Calculated properties

1. a Si dangling bond (backed by three C) with added O near the interface of nitrided SiO2 on the polar faces of 4H-SiC, 0.7 Å into the 4H-SiC from interface 1, the Si face, (0001), of 4H-SiC against nitrided SiO2: HSE (remark: one site in one model; shallow levels aren't counted; a lower structure may be missing; the passivant also bonds to other atoms) stable charge across the gap of 4H-SiC -1 e